Task: estimate the r²SCAN result for a Zn atom (bonded to 4 O; 3.90 Å from the defect) at interstitial H (charge -1; as H on metal; nearest metals Ga at 1.7 Å, In at 1.8 Å, Zn at 2.7 Å, In at 3.2 Å and In at 3.3 Å) in amorphous In-Ga-Zn oxide (In:Ga:Zn = 3:1:1) (remark: such values missed their lab check; a learned potential made the glass; usually not the lowest form at this charge).
Answer: C_Q(⁶⁷Zn) 25.6 MHz and electric field gradient asymmetry parameter 0.59

Task: estimate the r²SCAN ΔSCF on r²SCAN+rVV10 geometries result for a B atom (bonded to 3 Cl, and to 3 Cu of the surface) of intact adsorbed BCl3 on clean Cu(111) (1.14 nm⁻² coverage) (remark: not checked against measurements).
Answer: ΔEB(B 1s) relative to B bound to 3 Cl in BCl3(g), with the adsorbate-free work function φ added to the Fermi-referenced EB -3.69 eV, initial-state component of the B 1s XPS chemical shift with respect to B coordinated by 3 Cl in gaseous BCl3, after addition of the adsorbate-free substrate's work function -0.20 eV and B 1s binding-energy shift due to final-state effects, relative to boron bonded to 3 chlorine atoms in gaseous BCl3, after adding the work function of the surface without adsorbates -3.49 eV